Compound  Case  Theory  Remark  Core-level Ga 2p binding-energy shift (relative to its element's mean in the defect-free film) [eV]
InGaZnO4 (amorphous, quench rate = 270 K/ps)  Ga atom (with a share of the trapped electrons; neighbours O at 1.86, 1.95 and 1.98 Å; nearest metal Ga at 2.45 Å; 1.48 Å from the defect) at an O vacancy (charge 0; the missing O was bonded to 1 In and 2 Ga; nearest metals Ga at 1.4 Å, Ga at 1.5 Å, In at 2.3 Å, In at 3.3 Å and In at 3.7 Å)  r2SCAN ΔSCF  not checked against measurements; a learned potential made the glass; includes a lasting rearrangement of the glass  0.08